PBEsol predicts that Si(111) with coverages θ_H = 2/3 and θ_Cl = 1/3 at strain ε = +0.5% has a grafting energy of -0.233 eV per site.
VASP (PBE) gives an equimolar monolayer of CN, fluorine and iodine on the silicon (111) surface under a strain of −2% a grafting energy of -0.481 eV per site, a depth of the valence band maximum below the vacuum level of 6.38 eV and a surface electron affinity of 6.02 eV.
Our DFT code (LDA) gives diamond (111) with mixed Cl/F/H termination (1/3 ML each) under +1.5% strain a grafting energy of 0.732 eV per site, a depth of the valence band maximum below the vacuum level of 6.27 eV and a surface electron affinity of 2.25 eV.